Simulation summary

Within DFT (r2SCAN), ordered Ta0.3Nb0.7 [No. 12] is found to have a computed band gap of 0.00 eV. the orthorhombic BaI2 (210) surface was studied in r²SCAN+rVV10, where its specific surface energy equals 0.32 J m-2. Within Boltzmann equation in r²SCAN+U, V2S3O12 [No. 14] (remark: without scattering by spins) is found to have a lattice thermal conductivity anisotropy κ_max/κ_min at 300 K (r2SCAN+U) of 1.23. Within the Boltzmann equation for a metal (on r²SCAN's electron-phonon coupling, with PBEsol's spin-orbit correction), Be2Mo2Ta [No. 127] is found to have an electron MFP at 300 K (r²SCAN, incl. SOC correction if any) of 11.9 nm, a phonon contribution to the electrical resistivity at 300 K of 13.77 μΩ cm, an electrical resistivity of a square nanowire 8 nm wide at 300 K (r2SCAN, with any SOC correction) of 14.8 μΩ cm, a Drude relaxation time at 300 K (r2SCAN, with any spin-orbit correction) of 21.6 fs, a resistivity anisotropy ρ_max/ρ_min (r2SCAN, with any spin-orbit correction) of 3.23 and an electrical resistivity due to phonon scattering at 300 K in the direction of highest conductivity (r²SCAN plus any spin-orbit coupling correction) of 7.44 μΩ cm. Within DFT (r2SCAN), Pd7Li [No. 225] is found to have an average volume per atom of 14.6 Å³ per atom. Within DFT (r2SCAN), chalcopyrite BeGeP2 is found to have a mass per unit volume of 3.40 g/cm³, an E_compound − E_competing phases of -40 meV per atom and an energy of cohesion of 3.95 eV atom⁻¹. NbI2Cl2 [No. 71] was studied in TASK, where its computed smallest vertical gap minus fundamental gap at the TASK level equals 0.00 eV. kesterite ZnCu2SiS4 [No. 82] was studied in HSE06+D3, where its computed smallest direct gap equals 3.19 eV, its mass per unit volume equals 4.12 g/cm³ and its E_compound − E_competing phases equals -25 meV per atom. Experimentally, ZnCu2SiS4 (wurtz-stannite, Pmn21) has a smallest direct gap of 3.32 eV (300 K). Experimentally, ZnCu2SiS4 (α, orthorhombic) has a density of 3.94 g/cm³ (experimental density). Cu2SrGeSe4 [No. 40] was studied in Boltzmann equation in r²SCAN, where its coherence fraction κC/(κP + κC) at 300 K from r2SCAN BTE calculations equals 15.00 %, its κL,max/κL,min at 300 K (r2SCAN, BTE) equals 1.48, its κ_lat along the lowest-conductivity axis (T = 300 K, BTE, r²SCAN) equals 1.00 W/mK, its r2SCAN Boltzmann-equation mean phonon linewidth relative to frequency at 300 K equals 4.40 % and its mean phonon thermal conductivity at 300 K calculated with the r2SCAN functional equals 1.31 W/mK. TaTe5 [No. 63] was studied in DFT (r2SCAN), where its spin polarization of the current (negative for minority spin) equals 0.00 %, its ħω_p (minimum over directions) equals 0.88 eV, its largest principal plasma frequency equals 4.81 eV, its bulk resistivity times mean free path, ρ0λ equals 25.4 10⁻¹⁶ Ω m², its (ρλ)_min (best transport axis) equals 14.4 10⁻¹⁶ Ω m² and its ρλ along the worst axis equals 268.3 10⁻¹⁶ Ω m². Sc6AsS5 [No. 12] was studied in phonons alone in r²SCAN, at 300 K, where its electron MFP at 300 K (r²SCAN, incl. SOC correction if any) equals 3.9 nm and its phonon contribution to the electrical resistivity at 300 K equals 30.56 μΩ cm. In4YLi3 [No. 166] was studied in DFT (r2SCAN), where its shear modulus μ equals 12 GPa and its tensile modulus equals 34 GPa. Co7Al3 [C2/m] was studied in DFT (r2SCAN), where its ΔEf equals -0.29 eV atom⁻¹. Within DFT (r2SCAN), Na2GeO3 [No. 36] is found to have a shear modulus μ of 30 GPa and a tensile modulus of 78 GPa. Within r²SCAN+rVV10, Sr3Al2O6 [I4/mmm] is found to have a shear modulus μ of 78 GPa and a tensile modulus of 196 GPa. Al2Si2O7 [No. 15] was studied in hybrid DFT (HSE06), where its Raman scattering efficiency of the strongest peak above 50 cm⁻¹ (HSE06) equals 11.4 10⁻⁹ per cm and steradian, its total Raman scattering efficiency above 50 cm⁻¹ (HSE06, LO modes excluded) equals 48.2 10⁻⁹ per cm and steradian, its area of the dominant Raman line normalised to that of the whole spectrum, from the HSE06 hybrid functional equals 24 % and its highest zone-centre vibrational wavenumber from HSE06, excluding the LO shift equals 1135 cm⁻¹. ScLuO3 [No. 185] was studied in DFT (r2SCAN), where its computed band gap equals 3.39 eV. Zr3Bi [I-4] was studied in r²SCAN, with independent particles, where its k (film, λ = 365 nm) equals 2.16 and its film RI at 365 nm equals 2.65. alpha-AlF3 [No. 167] was studied in Boltzmann equation in r²SCAN, where its coherence fraction κC/(κP + κC) at 300 K from r2SCAN BTE calculations equals 2.56 %, its κL,max/κL,min at 300 K (r2SCAN, BTE) equals 1.41, its κ_lat along the lowest-conductivity axis (T = 300 K, BTE, r²SCAN) equals 18.22 W/mK, its r2SCAN Boltzmann-equation mean phonon linewidth relative to frequency at 300 K equals 1.04 % and its mean phonon thermal conductivity at 300 K calculated with the r2SCAN functional equals 20.7 W/mK. When AlF3 (phase not stated) is measured, the thermal conductivity is 0.31 W/(m K) (cross-plane, 0.194-0.544 um film on sapphire). ZrSeS2 [P21/m] was studied in Boltzmann equation in r²SCAN+rVV10, where its coherence fraction κC/(κP + κC) at 300 K from r2SCAN BTE calculations equals 0.79 %, its κL,max/κL,min at 300 K (r2SCAN, BTE) equals 13.95, its κ_lat along the lowest-conductivity axis (T = 300 K, BTE, r²SCAN) equals 1.63 W/mK, its r2SCAN Boltzmann-equation mean phonon linewidth relative to frequency at 300 K equals 0.98 % and its mean phonon thermal conductivity κph at 300 K calculated using r2SCAN with van der Waals corrections equals 11.3 W/mK. Within DFT (r2SCAN), the Zn5La (30-31) surface [No. 191] is found to have a WF of 3.61 eV. chalcopyrite MgGeAs2 was studied in Boltzmann equation in r²SCAN, where its coherence fraction κC/(κP + κC) at 300 K from r2SCAN BTE calculations equals 0.97 %, its κL,max/κL,min at 300 K (r2SCAN, BTE) equals 1.12, its κ_lat along the lowest-conductivity axis (T = 300 K, BTE, r²SCAN) equals 15.28 W/mK, its r2SCAN Boltzmann-equation mean phonon linewidth relative to frequency at 300 K equals 0.60 % and its mean phonon thermal conductivity at 300 K calculated with the r2SCAN functional equals 15.9 W/mK. the Ni2SrSb2 (116) surface [No. 139] (without spin polarization) was studied in DFT (r2SCAN), where its WF equals 3.78 eV. ordered ZnSnAs0.5P1.5 [No. 5] was studied in DFT (r2SCAN), where its shear modulus μ equals 42 GPa and its tensile modulus equals 104 GPa.